First-principles data

At the GGA-PBEsol level, Rb2Li2TeSe (Imma) (remark: without LO-TO splitting) shows a highest zone-center phonon frequency of 340 cm⁻¹.
According to MACE-MPA-0+D3(BJ) (machine-learned potential), 1T-HfSe2 (P-3m1) (remark: without LO-TO splitting) has a highest zone-center phonon frequency of 212 cm⁻¹.